At the r²SCAN+rVV10 level, bis(hexafluoroacetylacetonato)copper adsorbed on amorphous SiO2 with 4.1 OH per nm² (2.90 nm² cell) (remark: one patch of a glass that a learned potential made; the slab has a lower form) shows a shortest distance from the molecule's Cu to the surface's O of 2.37 Å and a net Bader charge of the adsorbed molecule of -0.06 e.